{"compound": "amorphous Hf67Mg33 oxide", "method": "DFT-r2SCAN", "remark": "a learned potential made the glass", "static dielectric constant": 16.291}